| crystal | space group | theory | Kurtz–Perry effective second-harmonic generation coefficient d$_{KP}$ [pm/V] | largest nonlinear optical coefficient d with fundamental and second harmonic polarised in the same direction [pm/V] | Miller's delta [pm/V] |
|---|---|---|---|---|---|
| Mg2ZrSnO6 | R3 | r2SCAN | 2.25 | 4.51 | 0.098 |
| Ca3GeSe4 | Pmm2 | r2SCAN | 144 | 254 | 0.463 |